hydrogen–vacancy complex (one H in V_O) in low-density amorphous InGaZnO4 with ρ = 4.75 g/cm³, charge state +1, H bonded to two Ga atoms (1.73 and 1.75 Å), closest O 2.62 Å away from H by r2SCAN meta-GGA (remark: a learned potential made the glass; this method's wavenumbers just missed their lab check) -> highest H vibrational frequency in the harmonic approximation 1448 1/cm, net charge on H by Bader partitioning -0.48 e
a-SiO2 (4.1 OH/nm²), tricarbonyl(trimethylenemethane)ruthenium adsorbed on a full inhibitor layer of HCOOH (bound by HCOOH + OH* → CHO2* + H2O; 4.1 per nm²), 1.45 nm² supercell, gas pressure 10 Pa by transition-state theory on r2SCAN+rVV10 (remark: not checked against measurements; one patch of a glass that a learned potential made; the slab has a lower form; with estimated vibrations) -> log10 of the equilibrium site occupancy (fraction of sites) by the intact molecule at 250 °C, neglecting reactions -9.3